Calculated properties

Q: What does HSE give for a (010)-oriented film of WPt3Ni (slab thickness of about 14 Å, indexed in the ordered cell, Pt atoms nearest the surface replaced with Au)?
A: The calculated bandgap energy is 0.0 eV.